DFT results

- LuSbPNF2 (Pm, monoclinic), SL with (m, n) = (2, 2): PBE mean distance from N to its 2 nearest neighbours 2.124 Å, mean distance from P to its 2 nearest neighbours 2.491 Å